First-principles data

With RPBE, we obtain for a single Nb adatom at a close-packed step of Nb(110) (remark: the same calculation in r2SCAN+rVV10 missed its lab check on barriers; the slab's magnetism may be an artefact) an upper-terrace diffusion barrier (hopping) of 0.241 eV, an E_d for hopping along the lower side of the step edge of 0.357 eV, a step-edge crossing barrier for a downward hop, referenced to the adatom at the upper edge of 1.518 eV, an Ehrlich–Schwoebel barrier for hopping (step-descent saddle energy minus terrace saddle energy) of 1.069 eV, an activation energy for step descent via the exchange mechanism, starting at the upper edge of 0.302 eV and an additional step-edge barrier for exchange descent, taken as descent saddle energy minus terrace saddle energy of -0.147 eV. With PBEsol, we obtain for a single Sn adatom at a close-packed step of Cu(100) (remark: the same calculation in r2SCAN+rVV10 missed its lab check on barriers) an upper-terrace diffusion barrier (hopping) of 0.482 eV, an E_d for hopping along the lower side of the step edge of 0.225 eV, a step-edge crossing barrier for a downward hop, referenced to the adatom at the upper edge of 0.897 eV, an Ehrlich–Schwoebel barrier for hopping (step-descent saddle energy minus terrace saddle energy) of 0.418 eV, an activation energy for step descent via the exchange mechanism, starting at the upper edge of 0.478 eV and an additional step-edge barrier for exchange descent, taken as descent saddle energy minus terrace saddle energy of -0.001 eV. With r2SCAN+rVV10, we obtain for a single Mg atom adsorbed at the B step edge (triangular microfacet) of Ru(0001) (remark: this method missed its lab check on barriers; the slab's magnetism may be an artefact) an upper-terrace diffusion barrier (hopping) of 0.070 eV, an E_d for hopping along the lower side of the step edge of 0.258 eV, a step-edge crossing barrier for a downward hop, referenced to the adatom at the upper edge of 0.655 eV and an Ehrlich–Schwoebel barrier for hopping (step-descent saddle energy minus terrace saddle energy) of 0.744 eV. Calculations on a single Ir adatom at a B step (with a triangular microfacet) of Mg(0001) with RPBE (remark: the same calculation in r2SCAN+rVV10 missed its lab check on barriers; the adatom is metastable, as it's lower once it enters or rearranges the surface; it may sink or react before it hops) yield an upper-terrace diffusion barrier (hopping) of 0.179 eV and an E_d for hopping along the lower side of the step edge of 0.298 eV. With r2SCAN+rVV10, we obtain for a single Al atom adsorbed at the B step edge (triangular microfacet) of Ir(111) (remark: this method missed its lab check on barriers; the program warned about an electronic state) an upper-terrace diffusion barrier (hopping) of 0.293 eV, an E_d for hopping along the lower side of the step edge of 0.288 eV, a step-edge crossing barrier for a downward hop, referenced to the adatom at the upper edge of 0.299 eV, an Ehrlich–Schwoebel barrier for hopping (step-descent saddle energy minus terrace saddle energy) of 0.047 eV, an activation energy for step descent via the exchange mechanism, starting at the upper edge of 0.674 eV and an additional step-edge barrier for exchange descent, taken as descent saddle energy minus terrace saddle energy of 0.423 eV. Calculations on a single Sn adatom at a densely packed step edge of Ta(110) with r2SCAN+rVV10 (remark: this method missed its lab check on barriers; the program warned about an electronic state; the slab's magnetism may be an artefact) yield an upper-terrace diffusion barrier (hopping) of 0.245 eV, a step-edge crossing barrier for a downward hop, referenced to the adatom at the upper edge of 0.952 eV, an Ehrlich–Schwoebel barrier for hopping (step-descent saddle energy minus terrace saddle energy) of 0.586 eV, an activation energy for step descent via the exchange mechanism, starting at the upper edge of 0.595 eV and an additional step-edge barrier for exchange descent, taken as descent saddle energy minus terrace saddle energy of 0.229 eV. With PBEsol, we obtain for a single Zn atom adsorbed at the B step edge (triangular microfacet) of Au(111) (remark: the same calculation in r2SCAN+rVV10 missed its lab check on barriers) an upper-terrace diffusion barrier (hopping) of 0.118 eV, an E_d for hopping along the lower side of the step edge of 0.153 eV, a step-edge crossing barrier for a downward hop, referenced to the adatom at the upper edge of 0.168 eV, an Ehrlich–Schwoebel barrier for hopping (step-descent saddle energy minus terrace saddle energy) of -0.035 eV, an activation energy for step descent via the exchange mechanism, starting at the upper edge of 0.174 eV and an additional step-edge barrier for exchange descent, taken as descent saddle energy minus terrace saddle energy of -0.029 eV. With PBEsol, we obtain for a single Mo adatom at a type-A step edge (square microfacet) of Os(0001) (remark: the same calculation in r2SCAN+rVV10 missed its lab check on barriers) an upper-terrace diffusion barrier (hopping) of 0.681 eV, an E_d for hopping along the lower side of the step edge of 1.493 eV, a step-edge crossing barrier for a downward hop, referenced to the adatom at the upper edge of 1.210 eV, an Ehrlich–Schwoebel barrier for hopping (step-descent saddle energy minus terrace saddle energy) of 0.541 eV, an activation energy for step descent via the exchange mechanism, starting at the upper edge of 1.042 eV and an additional step-edge barrier for exchange descent, taken as descent saddle energy minus terrace saddle energy of 0.373 eV. With r2SCAN+rVV10, we obtain for a single Zn adatom at a B step (with a triangular microfacet) of Al(111) (remark: this method missed its lab check on barriers) an upper-terrace diffusion barrier (hopping) of 0.098 eV, an E_d for hopping along the lower side of the step edge of 0.332 eV, a step-edge crossing barrier for a downward hop, referenced to the adatom at the upper edge of 0.075 eV, an Ehrlich–Schwoebel barrier for hopping (step-descent saddle energy minus terrace saddle energy) of 0.112 eV, an activation energy for step descent via the exchange mechanism, starting at the upper edge of 0.016 eV and an additional step-edge barrier for exchange descent, taken as descent saddle energy minus terrace saddle energy of 0.054 eV. Calculations on a single Hf adatom at an A step (with a square microfacet) of Pt(111) with r2SCAN+rVV10 (remark: this method missed its lab check on barriers; the adatom is metastable, as it's lower once it enters or rearranges the surface; the slab's magnetism may be an artefact) yield an upper-terrace diffusion barrier (hopping) of 0.144 eV, an E_d for hopping along the lower side of the step edge of 0.776 eV, a step-edge crossing barrier for a downward hop, referenced to the adatom at the upper edge of 1.131 eV, an Ehrlich–Schwoebel barrier for hopping (step-descent saddle energy minus terrace saddle energy) of 1.033 eV, an activation energy for step descent via the exchange mechanism, starting at the upper edge of 0.032 eV and an additional step-edge barrier for exchange descent, taken as descent saddle energy minus terrace saddle energy of -0.066 eV. With RPBE, we obtain for a single Zn adatom at a type-A step edge (square microfacet) of Co(0001) (remark: the same calculation in r2SCAN+rVV10 missed its lab check on barriers) an upper-terrace diffusion barrier (hopping) of 0.038 eV, an E_d for hopping along the lower side of the step edge of 0.204 eV, a step-edge crossing barrier for a downward hop, referenced to the adatom at the upper edge of 0.254 eV, an Ehrlich–Schwoebel barrier for hopping (step-descent saddle energy minus terrace saddle energy) of 0.207 eV, an activation energy for step descent via the exchange mechanism, starting at the upper edge of 0.681 eV and an additional step-edge barrier for exchange descent, taken as descent saddle energy minus terrace saddle energy of 0.634 eV. Calculations on a single Au adatom at a type-A step edge (square microfacet) of Hf(0001) with r2SCAN+rVV10 (remark: this method missed its lab check on barriers; the slab's magnetism may be an artefact) yield an upper-terrace diffusion barrier (hopping) of 0.259 eV, an E_d for hopping along the lower side of the step edge of 0.486 eV, a step-edge crossing barrier for a downward hop, referenced to the adatom at the upper edge of 0.509 eV, an Ehrlich–Schwoebel barrier for hopping (step-descent saddle energy minus terrace saddle energy) of 0.396 eV, an activation energy for step descent via the exchange mechanism, starting at the upper edge of 0.937 eV and an additional step-edge barrier for exchange descent, taken as descent saddle energy minus terrace saddle energy of 0.824 eV. Calculations on a single Pd adatom at an A step (with a square microfacet) of Re(0001) with PBEsol (remark: the same calculation in r2SCAN+rVV10 missed its lab check on barriers) yield an upper-terrace diffusion barrier (hopping) of 0.357 eV, an E_d for hopping along the lower side of the step edge of 0.829 eV, a step-edge crossing barrier for a downward hop, referenced to the adatom at the upper edge of 0.579 eV, an Ehrlich–Schwoebel barrier for hopping (step-descent saddle energy minus terrace saddle energy) of 0.226 eV, an activation energy for step descent via the exchange mechanism, starting at the upper edge of 0.856 eV and an additional step-edge barrier for exchange descent, taken as descent saddle energy minus terrace saddle energy of 0.503 eV.